At the r2SCAN on HSE06 geometries level, the (In_{Ga} + V_{Ga}) complex in GaN (charge -2, spin 1/2, about Cs symmetry, nucleus: N with 3 Ga at 1.85 to 1.86 Å, 3.41 Å from the atom with the most spin, mean of 2 alike) (remark: in a test radical the isotropic part was over 25% off the all-electron value) shows an isotropic ¹⁴N hyperfine coupling a of 6.00 MHz and an axial ¹⁴N hyperfine coupling b (A∥ = a + 2b) of 2.93 MHz.
According to hybrid DFT (HSE06), the (Ge_{Al} + Hf_{Al}) complex in AlN (charge +1, spin 1/2, about C1 symmetry, nucleus: N with 3 Al at 1.89 to 1.91 Å and 1 Ge at 1.92 Å, 1.92 Å from the atom with the most spin) (remark: this charge is never the stable one) has an isotropic ¹⁴N hyperfine coupling a of 37.6 MHz, an axial ¹⁴N hyperfine coupling b (A∥ = a + 2b) of 3.43 MHz, a quadrupole coupling eQVzz/h of ¹⁴N of 1.76 MHz, a field-gradient asymmetry η of 0.24, a net spin on the atom (in its Voronoi cell) of 0.083 electrons and a net s spin on the atom (in its PAW sphere) of 0.012 electrons.